compound; space group; system; functional; remark; surface energy σ [J m⁻²]
AgBaBi; P63/mmc; (10-11) surface plane, another cut; PBE; -; 0.61
BaCo2Ge2; I4/mmm; (001) surface plane, another cut; r2SCAN; -; 1.03
Ge4ScTh; Amm2; (102) surface plane; r2SCAN; -; 1.00
thorium oxide telluride (ThOTe); P4/nmm; (001) surface plane; r²SCAN+rVV10; -; 0.28
hafnium chloronitride (HfNCl); R-3m; (0001) surface plane; r²SCAN+rVV10; -; 0.13
CsCl-type thorium monoantimonide; -; (110) surface plane; r2SCAN; -; 0.77
löllingite-type ruthenium diarsenide; -; (101) surface plane; r²SCAN+rVV10; -; 1.65
Pb5O4I2; C2/m; (001) surface; r²SCAN+rVV10; -; 0.23
CCuSr; C2/m; (11-1) surface plane; r2SCAN; -; 0.73
Heusler AlCu2Zr; Fm-3m; (331) surface plane; PBE; -; 1.77
PtSi51; P1; (001) surface plane; r2SCAN; -; 1.57
NaPPt3; P4/nmm; (100) surface plane; r2SCAN; -; 1.26
Ag2BaGe4Th3; R-3m; (0001) surface plane, another cut; r2SCAN; -; 0.99
Mg2Ni3Si; R-3m; (10-11) surface, no spin; r2SCAN; -; 1.89
BaCdPt; P4/nmm; (001) surface plane; r2SCAN; -; 0.34
GaIr2Pt3; C2/m; (001) surface plane; r2SCAN; -; 1.36
potassium niobium oxide (KNbO3); Amm2; (100) surface plane; r²SCAN+rVV10; -; 1.11
KPaO3; Pm-3m; (100) surface; r²SCAN+rVV10; -; 1.18
ThNi2; P6/mmm; (10-12) surface, no spin; r²SCAN+rVV10; -; 1.82
RbPt; P63/mmc; (10-10) surface; PBE; -; 0.22
AuSiSr; I-4m2; (101) surface plane; r2SCAN; -; 0.88
BiCl6Tl; C2/m; (201) surface plane; vdW-DF3-opt2; -; 0.19
indium monochloride (InCl); Cmcm; (131) surface plane; r²SCAN+rVV10; perhaps lowered by a distortion; 0.18
AuLiO2; I4122; (112) surface plane; r²SCAN+rVV10; -; 1.48
Ac3Mg3Ni2Zn; P-62m; (11-21) surface plane, no spin; r2SCAN; -; 0.85
Au8Mg; C2/m; (001) surface plane; r2SCAN; -; 0.83
AlLiSi; F-43m; (331) surface plane; r²SCAN+rVV10; may be polar; 1.08
Pd3S4Y; Pm-3n; (211) surface plane; r²SCAN+rVV10; -; 1.01
Ba3NPt; P21/c; (100) surface plane; r²SCAN+rVV10; -; 0.42
ZrSn2S6; P-31m; (0001) surface; r²SCAN+rVV10; -; 0.13
YHSe; P-6m2; (20-21) surface; r²SCAN+rVV10; -; 1.28
Au3BiIn; Pm; (001) surface plane, another cut; r²SCAN+rVV10; -; 0.52